First-principles data

LuInN2 [P3m1] was studied in PET-OMAD-S (machine-learned potential), where its C44 equals 40.71 GPa, its ν_H equals 0.338, its speed of sound (longitudinal, polycrystalline) equals 4.494 km s⁻¹, its aggregate shear-wave velocity V_S equals 2.222 km s⁻¹ and its Debye temperature from elastic constants equals 296.1 K.

PbSi4C5 [R3m] was studied in PET-OMat-S (machine-learned potential), where its C44 equals 106.8 GPa.